Compound; Symmetry; Case; Method; Remark; Result
IrSi (iridium monosilicide); Pnma, No. 62; V_Si–F complex, F next to 4 Ir; r2SCAN meta-GGA; -; "F Bader charge -0.68 e; V_Bader(F) 9.9 Å³"
bare Co(0001) substrate; -; ordered monolayer of the alcohol C18H38O (R-OH → RO* + ½ H2, R = octadecyl), 4.76 molecules per nm², 1 per cell; optB88-vdW on rev-vdW-DF2 geometries; "not checked against measurements; uncertain by about 0.2 μB"; m_spin(coated FM slab) − m_spin(uncoated FM slab) 0.1 μB per molecule
SiH3SiH2 adsorbed on Si-terminated C54-TiSi2(111) precovered with 5.9 I per nm²; -; 1.36 nm² cell; r²SCAN+rVV10//rev-vdW-DF2; "the same calculation in rev-vdW-DF2 missed its lab check on clean surfaces; the layer rearranges into a higher form than its reference, and a lower one may exist; the layer has a lower arrangement that the search missed"; "E_form using SiH4 gas and H2 gas as references -0.20 eV; adsorption energy relative to that on the clean surface (positive = destabilized) 0.33 eV"
Si(111) with a monolayer of H (one on each outermost Si atom); -; etch step (*Si)3Si(CH3) + HCl(g) → (*Si)2SiCl(CH3) + *SiH (HCl breaking the Si-Si back bond), 1.15 nm² cell; transition-state theory on r²SCAN+rVV10; "this method missed its lab check on barriers; a lower path may exist"; "log₁₀[r(1 Torr, 25 °C)/s⁻¹] for reaction from the gas phase (r per free site) -24.9; log₁₀[r(1 Torr, 250 °C)/s⁻¹] for reaction from the gas phase (r per free site) -12.9; log₁₀[r(1 Torr, 600 °C)/s⁻¹] for reaction from the gas phase (r per free site) -6.4; base-10 logarithm of the first-order rate constant in s⁻¹ for reaction of the adsorbed reactant at 25 °C -18.2"
β-gallium oxide; -; Li–Zr complex (Li_{Ga}–Zr_{Ga}), charge +1, spin 1, on the Ga site with 4 O at a mean 1.84 Å and the Ga site with 6 O at a mean 2.00 Å, about C1 symmetry; PBEsol on HSE06 geometries; -; "net spin magnetization summed over all Ga sites -0.03 electrons; net spin magnetization summed over all Li sites -0.01 electrons; net spin magnetization summed over all O sites 2.04 electrons; net spin magnetization summed over all Zr sites 0.00 electrons"
a-Ga-Zn-O (cation ratio Ga:Zn = 1:5); -; O atom (bonded to 4 Zn at 1.95 to 2.08 Å) (the higher in coupling of 2 such), defect-free, quenched sample 4; r²SCAN with semicore states; "such values missed their lab check; a learned potential made the glass"; nuclear quadrupole coupling constant C_Q of ¹⁷O 2.21 MHz
β-Si3N4(0001) with 6.0 F and 6.0 NH per nm²; -; ligand transfer F* + AlCl(CH3)2 → CH3* + AlFCl(CH3), which hands CH3 to a top Si atom (originally bonded to 3 N and 1 F), 1.50 nm² cell; HSE06-D3(BJ)//r²SCAN+rVV10; not checked against measurements; "pre-reaction adsorption energy, negative for a bound state -0.97 eV; ΔE_rxn (separated reactants → separated products) -0.29 eV; ΔE_rxn (separated reactants → adsorbed products, before desorption) -0.86 eV; E_des(product) 0.57 eV"
decomposition of SiH2Cl2* to SiH2Cl* + Cl* over Co/Si-terminated CoSi(100) in the presence of coadsorbed PF3 (4.3 nm⁻²); -; 1.17 nm² cell; optB88-vdW//rev-vdW-DF2; "the same calculation in rev-vdW-DF2 missed its lab check on clean surfaces' barriers; the barrier may be too low, as DFT didn't follow the whole path"; "activation barrier relative to the adsorbed reactant 0.83 eV; reverse activation energy relative to the separately adsorbed products 1.22 eV; ETS − E(gas-phase reactant) -0.07 eV; transition-state energy relative to that on the clean surface, both referenced to the gas phase 1.12 eV"
CH3OH* → CH2OH* + H* on Ir(111) precovered with 1.9 hfac nm⁻²; -; 1.61 nm² cell, hfac: hexafluoroacetylacetonate; harmonic transition-state theory on rev-vdW-DF2; this method missed its lab check on clean surfaces' barriers; "log10 kf(200 °C) in s⁻¹ 3.6; log10 kf(300 °C) in s⁻¹ 5.1; log10 kf(400 °C) in s⁻¹ 6.2; log₁₀(k_−1/s⁻¹), reverse step, per site with θ = 1 for each reacting adsorbate, T = 300 °C 5.9"
non-crystalline In–Ga–Zn oxide with [In]:[Ga]:[Zn] = 2:1:2; -; "O atom (bonded to 2 In, 1 Ga and 1 Zn; 3.09 Å from the defect) at interstitial H (charge -1; as a hydroxyl; nearest metals Zn at 2.4 Å, In at 2.5 Å, Zn at 2.6 Å, Zn at 3.0 Å and In at 3.0 Å)"; LAK on r²SCAN geometries; "such values missed their lab check; a learned potential made the glass; it may ionize in a larger cell; metals trap two of the electrons, and in HSE06 such forms are almost never as stable as charge +1; includes a lasting rearrangement of the glass"; nuclear quadrupole coupling constant C_Q of ¹⁷O 3.39 MHz
Mo (molybdenum); Im-3m, No. 229; Mg_Mo + N_i defect complex, 108-site supercell; RPBE on rescaled r²SCAN geometries; "not checked against measurements; the interaction reaches far, so further shells and periodic images may matter"; Eb of the most stable configuration found (Eb > 0 for attraction) 0.550 eV
cation-deficient wurtzite Zn0.67Mg0.33O with 2.08% of cation sites vacant to compensate Al on 4.17% of cation sites; -; stress-free, one quasi-random Zn29Mg16Al2O48 cell, lowest unconstrained path found for polarization reversal in 48 formula units; r2SCAN meta-GGA; not checked against measurements; transition-state energy for polarization switching, relative to the initial polar state 42.9 meV per formula unit
amorphous In-Zn oxide (In:Zn = 1:1); -; "Zn atom (with a share of the trapped electrons; neighbours O at 1.93, 1.98 and 2.05 Å; nearest metal In at 2.63 Å; 2.48 Å from the defect) at interstitial H (charge -1; as a hydroxyl; nearest metals Zn at 2.5 Å, Zn at 2.5 Å, In at 2.6 Å, In at 2.9 Å and In at 3.1 Å)"; r2SCAN meta-GGA; "such values missed their lab check; a learned potential made the glass; it may ionize in a larger cell; metals trap two of the electrons, and in HSE06 such forms are almost never as stable as charge +1; includes a lasting rearrangement of the glass"; "C_Q(⁶⁷Zn) -12.0 MHz; asymmetry parameter η of the electric field gradient tensor 0.73"
In_Al near the a-Al2O3/a-In3GaZn2O8 interface; -; 0.3 Å into the amorphous Al2O3 from interface 1, at a site bonded to 4 O; HSE06 hybrid DFT; "one site in one model; a charge may be bound only by the small cell"; "total spin moment in charge state +1 1 μ_B; nearest-neighbor distance of the In atom, to O, charge state +1 1.996 Å; IAO partial charge on In (charge state +1) 1.30 e; Hirshfeld spin population of the most spin-polarized atom, O, charge state +1 0.75 μ_B"
4H-SiC (space group P6₃mc) in which O replaces 2.78% of the Si atoms (1.3×10²¹ cm⁻³); -; periodic array of neutral dopants, site beside 4 C (hexagonal), at the undoped r2SCAN lattice, site symmetry m, no spin-orbit coupling; r2SCAN meta-GGA; "not checked against measurements; another form is close in energy, and other methods may prefer it"; "lowest majority-spin CBM sublevel shift (doped minus undoped) 0.092 eV; spectral weight of the lowest CBM-derived majority-spin level 64 %; 2nd-lowest majority-spin CBM sublevel shift (doped minus undoped) 0.316 eV; spectral weight of the second-lowest level into which the conduction band edge splits, majority spin 26 %"
bare α-quartz SiO2(0001), closed by siloxane bridges; -; one impact of a neutral 25 eV Ar atom, incident along the normal, aimed at a point 0.1 Å from the highest Si atom, on a line that passes 1.57 Å from O at the top and 1.51 Å from O 0.1 Å below the top, slab at 0 K; r²SCAN molecular dynamics; "not checked against measurements; one trajectory, not a mean"; "kinetic energy of the scattered Ar 2.93 eV; reflected Ar energy as a percentage of its incident energy 11.7 %; exit angle of the scattered Ar from the surface normal 17 °; scattering angle θ of reflected argon (from the direction of incidence) 163 °"